SevenNet-l3i5 (machine-learned potential) predicts that HfIr (P4/mmm) has an energy of formation of -0.90 eV/atom. In experiments on HfIr (phase not stated), the formation enthalpy is -196.1 kJ/mol (crystal structure not reported). SCAN+rVV10 gives MnCo3Ga2 (Cmmm) (remark: doubtful: it includes the strain energy of another functional's geometry) an energy of formation of -0.25 eV/atom. MACE-MPA-0 (machine-learned potential) gives In2Cu2PtPdZr2 (P-4m2, No. 115) ((1,1) superlattice) an energy of formation of -0.52 eV/atom. r2SCAN meta-GGA gives Bi2PdCs2 (Cmcm, No. 63) an energy of formation of -0.51 eV/atom.